First-principles data

PBEsol on rescaled r2SCAN geometries (VASP) gives substitutional Y solute on the Al site at a coherent (111) twin boundary in Al (space group Fm3̄m, No. 225) (remark: not checked against measurements; the reference site may not be converged) an E_seg at the site nearest the fault plane, negative for binding of -0.065 eV and a ΔE_seg (most favorable site near the fault, negative = segregation favored) of -0.095 eV.
RPBE on r2SCAN geometries predicts that Mg_Ni at the (110) APB in AlNi (space group Pm3̄m, No. 221) (with a shift of 1/2[1-11], after sliding sideways from the ideal structure) (remark: not checked against measurements) has an E_seg at the site nearest the fault plane, negative for binding of -0.391 eV.
RPBE on rescaled rev-vdW-DF2 geometries gives B_Al in the topmost plane of θ-CuAl₂(001) (Al termination) (B relaxes off the site) (remark: the same calculation in rev-vdW-DF2 missed its lab check on pure metals; reference state: run without spin, though it may be magnetic) an energy change on moving the impurity to this site from an equivalent site 4.7 Å below the surface of -0.64 eV.
PBEsol on r2SCAN geometries gives Ti substituting for Mo at the (110) stacking fault in MoSi₂ (space group I4/mmm, No. 139) (with a shift of 1/4[1-11]) (remark: not checked against measurements) an E_seg at the site nearest the fault plane, negative for binding of -0.260 eV.
rev-vdW-DF2 predicts that Ag in place of one Si atom 0.6 Å below the Ni-terminated δ-Ni2Si(100) surface (axes b < a < c) (remark: this method missed its lab check on pure metals) has an energy change on moving the impurity to this site from an equivalent site 3.5 Å below the surface of -0.33 eV.
PBEsol on r2SCAN geometries gives substitutional W on the Au site at the maximum of the generalized stacking fault energy (GSFE) curve for 1/6[112̄] slip on the (111) plane in Au (space group Fm3̄m, No. 225) (remark: not checked against measurements; this method finds another magnetic state) an E_seg at the site nearest the fault plane, negative for binding of 0.166 eV and a ΔE_seg (most favorable site near the fault, negative = segregation favored) of 0.010 eV.
DFT-r2SCAN gives substitutional Au on the Rh site at the maximum of the generalized stacking fault energy (GSFE) curve for 1/6[112̄] slip on the (111) plane in Rh (space group Fm3̄m, No. 225) (remark: not checked against measurements) an E_seg at the site nearest the fault plane, negative for binding of -0.180 eV and a change in fault energy per 1% of sites, estimated for a dilute random solid solution of -6.0 mJ/m².
DFT-r2SCAN gives Pd_Al at the (112) APB in AlRu (space group Pm3̄m, No. 221) (with a shift of 1/2[11-1], after sliding sideways from the ideal structure) (remark: not checked against measurements; may be too low, as whole planes slid) an E_seg at the site nearest the fault plane, negative for binding of -1.231 eV.
PBEsol on rescaled r2SCAN geometries (VASP) gives a Sc vacancy at the coherent (111) twin boundary in ScAl₃ (space group Pm3̄m, No. 221) (a mirror twin) (remark: not checked against measurements; the reference site may not be converged) an E_seg at the site nearest the fault plane, negative for binding of -0.090 eV and a ΔE_seg (most favorable site near the fault, negative = segregation favored) of -0.145 eV.
DFT-r2SCAN gives Pb on Ag's site at the top of the slip by 1/6[11-2] on (111) in Ag (space group Fm-3m) (remark: not checked against measurements) an E_seg at the site nearest the fault plane, negative for binding of -0.076 eV and a change in fault energy per 1% of sites, estimated for a dilute random solid solution of -1.8 mJ/m².
HSE06 on r2SCAN geometries (VASP) predicts that As substituting for Ge at the I3-type (T2) stacking fault on the (0001) plane of Ge (space group P6₃/mmc, No. 194) (charge +1) (remark: not checked against measurements) has an E_seg at the site nearest the fault plane, negative for binding of -0.004 eV.
RPBE on rescaled rev-vdW-DF2 geometries gives W in place of one Co atom 1.9 Å below the Co/Si-terminated CoSi2(110) surface (remark: the same calculation in rev-vdW-DF2 missed its lab check on pure metals; reference state: metastable, as the impurity lies lower away from the site) an energy change on moving the impurity to this site from an equivalent site 3.8 Å below the surface of -0.03 eV.